Calculated properties

Formula & Symmetry & Functional & Remark & Energy of mixing from La3IrO7 and Y3IrO7 in the Cmcm structure [meV/atom] \\
\hline
LaY$_2$IrO$_7$ & Cmcm, orthorhombic & AM05 & doubtful: it includes the strain energy of another functional's geometry & -25.06 \\